First-principles data

At the r2SCAN+rVV10 level, glassy 52.6GeO2-42.1ZnO-5.3Al2O3 (mol%) (remark: a learned potential made the glass) shows a ρ of 4.76 g/cm³. According to r2SCAN+rVV10, glassy 64.5HfO2-26.2TiO2-9.3Ta2O5 (mol%) (remark: a learned potential made the glass) has a ρ of 7.99 g/cm³.